Simulation summary

1. Ni1 Si1 V1 [F-43m], using the TaNiSi cell parameters: PBEsol net spin moment 0.32 Bohr magnetons per atom
2. NaCrF3 [Cmcm]: PBE+U net spin moment 0.80 Bohr magnetons per atom
3. Fe7 Mn2 O17 Sr4 [P1]: r²SCAN net spin moment 0.53 Bohr magnetons per atom
4. As1 Bi1 La1 Mn1 [I4/mmm]: vdW-DF-C09 net spin moment 0.00 Bohr magnetons per atom
5. Mn2 O1 Se1 [C2], using the Cu<sub>2</sub>OSe cell parameters: r²SCAN net spin moment 2.00 Bohr magnetons per atom
6. WNb2VO8 [Pm]: r²SCAN net spin moment 0.21 Bohr magnetons per atom
7. Cd1 Cu2 O4 Sn1 [P-3m1], at a pressure of 8 GPa: PBEsol+D3(BJ) net spin moment 0.00 Bohr magnetons per atom
8. Cr2SeTe [Amm2], -2.25% biaxial strain in the (100) plane: RPBE net spin moment 0.00 Bohr magnetons per atom
9. Mn3 N1 Pt1 [P-4m2]: PBEsol net spin moment 0.00 Bohr magnetons per atom
10. Fe2 Mn1 Pt1 [I4/mmm]: PBE (remark: not the ground state) net spin moment 2.32 Bohr magnetons per atom
11. Al2 Lu1 O6 Ti1 [P4/mmm], at a pressure of 6 GPa: PBEsol net spin moment 0.10 Bohr magnetons per atom
12. Cl6 Cr1 V1, sheet: r²SCAN net spin moment 0.62 Bohr magnetons per atom
13. Cl2 F4 K2 Re1 [P4/mmm], at a pressure of 4.5 GPa: PBE net spin moment 0.30 Bohr magnetons per atom
14. Fe7CoNi6 [P4/mmm], +2.4% uniaxial strain along [001]: r²SCAN net spin moment 1.79 Bohr magnetons per atom
15. Cl2 Cu1 [Pnnm], (010) in-plane biaxial strain of -1%: LDA net spin moment 0.00 Bohr magnetons per atom
16. Cd1 Mn1 Se2 [C2/m], (010) in-plane biaxial strain of -0.5%: PBEsol net spin moment 0.00 Bohr magnetons per atom
17. Co3 Pb2 [R-3m]: LDA net spin moment 0.67 Bohr magnetons per atom
18. B2 Mn1 [P6/mmm], (11-20) in-plane biaxial strain of -2.4%: optB88-vdW (remark: not the ground state) net spin moment 0.57 Bohr magnetons per atom; vs experimental value: unstrained B2 Mn1 (AlB2 type, P6/mmm): saturation moment per atom = 0.0633 μB
19. Al1 Ni1 O5 Sr2 [Ima2]: r²SCAN net spin moment 0.11 Bohr magnetons per atom
20. Al3 Co1 Ir2 [C2/m], -2.4% [010] uniaxial strain: r²SCAN net spin moment 0.08 Bohr magnetons per atom
21. CrNbS2Se2 [P2/m], +2.4% uniaxial strain along [010]: rev-vdW-DF2 net spin moment 0.42 Bohr magnetons per atom
22. NaMnF3 [Pm-3m]: LDA+U net spin moment 0.00 Bohr magnetons per atom
23. rutile-type CoF<sub>2</sub>, (001) in-plane biaxial strain of +0.8%: HSE03 net spin moment 1.00 Bohr magnetons per atom
24. hexagonal close-packed Ni, (0001) in-plane biaxial strain of +3%: rSCAN net spin moment 0.67 Bohr magnetons per atom; vs experimental value: unstrained Ni (Fm-3m): saturation moment per atom = 0.6 μB (bulk value)